orthorhombic K₅Pd₂As₂ [No. 63] by DFT-r2SCAN => magnetic moment 0.00 μB per atom
orthorhombic K₂HgSn [No. 63] by r2SCAN+rVV10 => magnetic moment 0.00 μB per atom
Na2BaUOS4 [P4/m] by DFT-r2SCAN => magnetic moment 0.00 μB per atom
orthorhombic NbCBr [No. 59] by r2SCAN+D4 => magnetic moment 0.00 μB per atom
orthorhombic Sc₂Cr₃Si₄ [No. 62] by DFT-PBEsol => magnetic moment 0.00 μB per atom
TaNCl [Pmmn] by r2SCAN+rVV10 => magnetic moment 0.00 μB per atom
rhombohedral BiSiTe₃ [No. 148] by rev-vdW-DF2 => magnetic moment 0.00 μB per atom
orthorhombic Cu₃HgTeI₃ [No. 20] by r2SCAN+rVV10 => magnetic moment 0.00 μB per atom
rhombohedral Hg₂InNbF₆ [No. 146] by DFT-r2SCAN => magnetic moment 0.00 μB per atom
tetragonal V₇Pt [No. 139] by DFT-r2SCAN => magnetic moment 0.00 μB per atom
cubic TiCu₄Ag [No. 216] by DFT-PBE => magnetic moment 0.00 μB per atom
tetragonal NaNb₃O₄ [No. 115] by DFT-r2SCAN (remark: the magnetic order is undecided) => magnetic moment 0.00 μB per atom
cubic TcSi [No. 221] by DFT-PBE => magnetic moment 0.00 μB per atom
orthorhombic Ba₃GeN [No. 62] by DFT-r2SCAN => magnetic moment 0.19 μB per atom
Rb2YInF6 [Fm-3m] by r2SCAN+rVV10 => magnetic moment 0.00 μB per atom
hexagonal BaTiSi₃O₉ [No. 173] by r2SCAN+rVV10 => magnetic moment 0.00 μB per atom